Computed values

RhCl(PF₃)₂* + B* -> Rh(PF₃)₂* + BCl* on Rh (111) was studied in harmonic transition-state theory on r²SCAN+rVV10//rev-vdW-DF2 (remark: the same calculation in rev-vdW-DF2 missed its lab check on barriers; the slab's lower magnetic state isn't used), where its log10 of the site-normalized forward rate constant in s⁻¹ at unit coverages, 200 °C equals 6.2, its log10 of the site-normalized forward rate constant in s⁻¹ at unit coverages, 300 °C equals 7.4, its log10 of the site-normalized forward rate constant in s⁻¹ at unit coverages, 400 °C equals 8.2 and its log10 of the backward rate constant in site⁻¹ s⁻¹ at 300 °C and unit coverages equals 6.3. Within TASK on r²SCAN geometries, ZnO (P63mc) with Hf on 1.39% of the Zn sites (5.9×10²⁰ cm⁻³) (periodic array of neutral dopants, at the undoped r2SCAN lattice, no spin-orbit coupling) (remark: the same calculation in HSE06 missed its lab check) is found to have a calculated E_g(doped) − E_g(undoped), taken between host-like band edges of -0.070 eV. Within RPBE, diffusion of interstitial boron in gold (Au) (No. 225) (path: the lowest for long-range travel) (remark: the same calculation in PBEsol missed its lab check) is found to have an activation volume for migration (positive when the barrier increases with pressure) of 3.4 Å3, a lowest slope of migration energy vs. tensile biaxial strain in the (111) plane among hop orientations of -128 meV/%, a strain derivative of the migration barrier for biaxial strain in the (111) plane (tensile positive), maximum over orientations of 23 meV/% and a strain derivative of the migration barrier for uniaxial stress along [100] (tensile strain positive) of -2 meV/%. The reaction Mo(PhEt)2 → Mo(PhEt)* + PhEt* (Mo(PhEt)2 = bis(ethylbenzene)molybdenum) at a full inhibitor layer of butylphosphonic acid (bound by BuPO3H2 → PC4H10O3* + ½ H2; 5.6 per nm²), less one molecule per cell, on bare TiN(100) (1.78 nm² cell, gas at 10 Pa) was studied in transition-state theory on optB88-vdW//r²SCAN+rVV10 (remark: not checked against measurements; a structure isn't fully relaxed; a surface atom is drawn up, over an unknown barrier; from a constrained structure, not a true saddle; its electronic state is in doubt; the final products' energy is unknown; the top may be a constrained point on the way into the layer; with estimated vibrations), where its lg(r_net / s⁻¹) per site, competing pathways excluded, T = 150 °C equals -90.5, its lg(r_net / s⁻¹) per site, competing pathways excluded, T = 250 °C equals -73.6 and its lg(r_net / s⁻¹) per site, competing pathways excluded, T = 350 °C equals -62.0. an adlayer of EtCp on Ir(211) (1.09 nm² cell) was studied in rev-vdW-DF2 (remark: not checked against measurements; a forced packing, past saturation), where its E_form per adsorbate (mean, 3.7 nm⁻², reference states CH₄(g), H₂(g)) equals 5.37 eV. [AsCl₂(OH)₂]- in aqueous media (seesaw, singlet) was studied in ωB97M-V/SMD//B3LYP-D4 with no outer waters, where its HOMO energy equals -8.920 eV, its LUMO energy level (E_LUMO, potentially a diffuse state) equals 0.967 eV, its solvation energy ΔE_solv in implicit solvent equals -217.3 kJ mol⁻¹ and its dipole moment relative to the centre of mass equals 1.83 D. one Ta atom on free-standing monolayer 1T-HfSe2 with one Se vacancy in the upper face was studied in rev-vdW-DF2 on r²SCAN+rVV10 geometries (remark: the same calculation in r2SCAN+rVV10 missed its lab check; may not be converged), where its energy of the transition state for crossing the sheet, with the free atom as zero equals -3.95 eV and its energy of the penetration transition state referenced to the adatom on the pristine sheet equals 1.25 eV. Within DFT-r2SCAN, a free-standing [100] NW (diameter 0.45 nm) of aluminium (Al) (No. 225) (4 atoms per repeat) (remark: magnetic here, unlike the bulk, perhaps spuriously) is found to have an average change in bond distances from the unrelaxed bulk cut to the optimized geometry of -2.6 % and a maximum wire width measured from nucleus to nucleus of 2.7 Å. Within r²SCAN+rVV10, polar o-ZrO₂ co-doped on the cation sublattice with Y (6.25%) and Nb (6.25%) ((001) film at -2% biaxial strain, one quasi-random Zr28Y2Nb2O64 cell) (remark: not checked against measurements) is found to have an a-axis lattice constant of 5.170 Å, a unit-cell dimension along the b axis of 4.968 Å and a lattice parameter c of 5.161 Å. The reaction Si-O + NH3 → Si-NH2 + H-O of one molecule with one Si-O bond in organosilicate glass (SiCOH) with CH3/Si = 2/3 (Si₂₇C₁₈O₄₅H₅₄ model) (at one 1.63 Å bond picked for a low product, with the attacked Si bonded to 3 O and 1 C, and the leaving O to 2 Si at an angle of 138° to the bond) was studied in PBE0-D3(BJ) on r²SCAN+rVV10 geometries (remark: not checked against measurements; the glass is a bond-switching model), where its insertion energy of the intact molecule from the gas phase to a site beside the bond in the empty glass equals 0.36 eV. Within B2GP-PLYP-D3(BJ)//ωB97X-D3(BJ), the gas-phase dissociative electron attachment e⁻ + SiH3(NMe2) → SiH3 + NMe2⁻ (remark: not checked against measurements) is found to have a 0 K thermochemical threshold energy of 3.33 eV. Within detailed balance with unit sticking on RPBE//rev-vdW-DF2, AlH(CH₃)I on the Al-terminated (110) surface of Al₃Ti (remark: the same calculation in rev-vdW-DF2 missed its lab check on binding energies) is found to have a log10 k_des (s⁻¹) at 200 °C of 5.2, a log10 k_des (s⁻¹) at 300 °C of 7.3 and a log10 k_des (s⁻¹) at 400 °C of 8.8. Within r²SCAN+SOC + Boltzmann transport with a constant mean free path, Lu3Ru2Ge3 (Cmcm) (r2SCAN structure, axes a < b < c) (remark: the same calculation in r2SCAN missed its lab check; so anisotropic that a polycrystal's value can lie far from the mean) is found to have a Hall carrier density at 295 K from the absolute value of the average Hall coefficient of 0.926 ×10²² cm⁻³ and a μ_H(295 K) per nm of mean free path of 1.99 cm² V⁻¹ s⁻¹. Diffusion of interstitial carbon in titanium monoaluminide (TiAl) (No. 123) (in the slowest direction, along [001]) was studied in RPBE + harmonic transition-state theory on rescaled r²SCAN geometries and vibrations (remark: not checked against measurements; run without spin, though r2SCAN would give the crystal moments; reaching this path from the most stable site may cost more), where its common logarithm of the diffusion constant in m² s⁻¹ at 100 °C equals -38.2, its common logarithm of the diffusion constant in m² s⁻¹ at 400 °C equals -23.4, its common logarithm of the diffusion constant in m² s⁻¹ at 800 °C equals -16.7, its Arrhenius activation energy E_a of diffusion at 400 °C equals 2.45 eV and its base-10 logarithm of the Arrhenius prefactor for diffusion in m²/s at 400 °C equals -5.1. P2 on the Si-terminated (111) surface of CoSi₂ was studied in RPBE//rev-vdW-DF2 (remark: the same calculation in rev-vdW-DF2 missed its lab check; some starts fell apart, so it may be short-lived), where its formation energy relative to PH₃(g) and H₂(g) equals -0.93 eV. the gas-phase reaction Ba(nacnac)2 → Ba(nacnac) + nacnac (nacnac: N,N'-dimethyl-2,4-pentanediiminato) was studied in PBE0-D3(BJ) (remark: not checked against measurements), where its bond dissociation energy at 298 K (as an enthalpy) equals 355.4 kJ mol⁻¹ and its reaction entropy ΔS_r (298 K, 1 bar) equals 201 J/(mol K). A pair made of a substitutional platinum dopant and a substitutional gallium dopant in elemental silicon-I (net spin 0 μB at charge +1 and 1 μB at charge 0) was studied in HISS (remark: such values missed their lab check), where its relaxation energy in charge state +1, from the equilibrium geometry of charge state 0 equals 0.17 eV, its Huang–Rhys S of the final charge state +1 after a vertical transition at the geometry of charge state 0 equals 12, its effective phonon frequency ħΩ for charge state +1 in the +1/0 configuration coordinate diagram equals 14 meV, its relaxation energy in charge state 0, from the equilibrium geometry of charge state +1 equals 0.17 eV, its Huang–Rhys S of the final charge state 0 after a vertical transition at the geometry of charge state +1 equals 12 and its effective phonon frequency ħΩ for charge state 0 in the +1/0 configuration coordinate diagram equals 14 meV. Within RPBE//rev-vdW-DF2, the reaction Ru(EtCp)2* + O* → Ru(cyclo[C(CH2CH2)CHCHCHCH])(EtCp)* + OH* on Ru(10-11) is found to have a transition-state energy relative to the separately adsorbed reactants of 1.90 eV. Within LAK with a full core hole on r²SCAN geometries, an O atom (neighbours Ga at 1.82 Å (which has 4 O), Zn at 1.91 Å (4 O), In at 2.27 Å (6 O); 1.47 Å from the defect) at an O vacancy (charge +2; the missing O was bonded to 1 In and 2 Ga; nearest metals Ga at 1.9 Å, Ga at 2.2 Å, In at 2.3 Å, Zn at 2.8 Å and Zn at 2.9 Å) in non-crystalline InGaZnO₄ (1 eV broadening, energy scale calibrated to ZnO's measured peak) (remark: such values missed their lab check; a learned potential made the glass) is found to have a rising-edge energy at 0.25 Mb in the O K-edge absorption spectrum of 531.73 eV, a center of gravity of the O K-edge absorption from 528 to 548 eV of 538.33 eV, an O K-edge NEXAFS peak position (1st of 3) of 534.1 eV, an energy position of oxygen K-edge XANES peak 2 of 3 of 537.2 eV and an E_peak (O K-edge absorption, peak 3 of 3) of 540.5 eV. B on Ga's site next to interstitial N in wurtzite GaN (P63mc) (charge 0, spin 1/2, about Cs symmetry, nucleus: B with 4 N at 1.50 to 1.65 Å, part of the defect, 1.5 Å from the atom with the most spin) was studied in DFT-HSE06, where its boron-11 quadrupole coupling constant (QCC) equals -0.53 MHz, its asymmetry parameter of the electric-field-gradient (EFG) tensor equals 0.13, its spin density integrated over the atom's Voronoi cell equals 0.000 electrons, its local s-channel spin population (PAW-sphere projection) equals -0.004 electrons and its local p-channel spin population (PAW-sphere projection) equals -0.013 electrons. the reaction CHNH2* → CHNH* + H* on Si/Ti-terminated Ti5Si3(0001) was studied in harmonic transition-state theory on RPBE//rev-vdW-DF2 (remark: the program warned about an electronic state; its magnetic state may differ from rev-vdW-DF2's), where its log10 of the rate constant of the forward reaction in s⁻¹ at 200 °C equals 1.0, its log10 of the rate constant of the forward reaction in s⁻¹ at 300 °C equals 3.1 and its log10 of the rate constant of the forward reaction in s⁻¹ at 400 °C equals 4.6. Within r²SCAN+rVV10, one Pd atom on free-standing graphene with a single C vacancy, at 2% biaxial tension (where it lands, in a periodic sheet of 71 atoms) is found to have a work function of the face carrying the atom of 4.05 eV. Within LC-ωPBE-D3(BJ)/SMD//B3LYP-D4, the aqueous cleavage of the Ga-O bond of Ga(OH)2(H2O)-OZn(OH)(H2O)2 (a cluster model of an oxide of In, Ga, Zn or Sn, such as IGZO or ITO) by H2O2 (keeping its O-O bond) (3 further explicit waters, etchant at 1 mol/L, a path on which the metal first binds the new group) (remark: this method missed its lab check; the change with temperature is unreliable; the metal has fewer neighbors than in many solids, so may react far more easily than its film; the metal may hold too few waters; ωB97M-V's barriers on metals are below measured ones; forms with a further bridge, which can be much lower, were left out) is found to have a log10 of the Eyring rate constant per bond (s⁻¹) at 80 °C and 1 M etchant of 4.0. Within rev-vdW-DF2, solid Ni(C6H14PSe2)2 (C6H14PSe2 has SMILES CC(C)P(=[Se])([Se-])C(C)C) (molecular crystal, space group P21/c, 2 formula units per primitive cell) (remark: this method missed its lab check on differences between like compounds; melting and decomposition are ignored; this method overstates metal-organics' vapor pressures, on average over tenfold; a very soft mode may overstate the entropy and pressure; this functional's sublimation energies depend on the pseudopotentials) is found to have a log₁₀(P_sat/Pa) at 25 °C of -10.1, a log₁₀(P_sat/Pa) at 200 °C of 0.7, a log₁₀(P_sat/Pa) at 250 °C of 2.4, a log₁₀(P_sat/Pa) at 300 °C of 3.8 and a sublimation temperature T_sub at a vapour pressure of 1 mmHg of 514 K.